Computed values

crystal; symmetry; case; functional; remark; result
ordered Mg0.4Hg0.2Zn0.4Se; #119; -; ensemble Monte Carlo (on r2SCAN's valleys corrected by HSE06); -; "maximum drift velocity of electrons 1.66 10⁷ cm/s; field at which electrons reach 90% of their maximum velocity 35 kV/cm; electron mobility along the field by Monte Carlo 540 cm²/(V s); mean energy of electrons at 20 kV/cm 0.065 eV; mean velocity of electrons over their first 50 nm at 20 kV/cm 0.79 10⁷ cm/s; drift velocity of electrons at 20 kV/cm 0.965 10⁷ cm/s"
MgZn2S3; Cmc21; bands: hse06, direction: fastest, kelvin: 300, field: 100, length: 50, mass: 0.23, screening: 0.089; ensemble Monte Carlo (on r2SCAN's valleys corrected by HSE06, with an input set by hand); with an input chosen by hand; "maximum drift velocity of electrons 1.70 10⁷ cm/s; field at which electrons reach 90% of their maximum velocity 94 kV/cm; field at the electrons' peak velocity 120 kV/cm; fall of the electrons' velocity between the field of its maximum and twice that field 37 %; drift velocity of electrons at 100 kV/cm 1.59 10⁷ cm/s; mean energy of electrons at 100 kV/cm 0.169 eV"
Ba2ZnAs2; Ibam; bands: hse06, direction: fastest, kelvin: 300, field: 100, length: 50, screening: 0.0246; ensemble Monte Carlo (on r2SCAN's valleys corrected by HSE06, with an input set by hand); with an input chosen by hand; "maximum drift velocity of electrons 0.41 10⁷ cm/s; field at which electrons reach 90% of their maximum velocity 46 kV/cm; fall of the electrons' velocity between the field of its maximum and twice that field 17 %; drift velocity of electrons at 100 kV/cm 0.38 10⁷ cm/s; mean energy of electrons at 100 kV/cm 0.305 eV; mean velocity of electrons over their first 50 nm at 100 kV/cm 0.57 10⁷ cm/s"
MgCd2Se2S; #36; bands: hse06, direction: fastest, kelvin: 300, field: 100, length: 50, alpha: 1.4; ensemble Monte Carlo (on r2SCAN's valleys corrected by HSE06, with an input set by hand); with an input chosen by hand; "maximum drift velocity of electrons 1.61 10⁷ cm/s; field at which electrons reach 90% of their maximum velocity 50 kV/cm; field at the electrons' peak velocity 70 kV/cm; fall of the electrons' velocity between the field of its maximum and twice that field 29 %; drift velocity of electrons at 100 kV/cm 1.44 10⁷ cm/s; mean energy of electrons at 100 kV/cm 0.627 eV"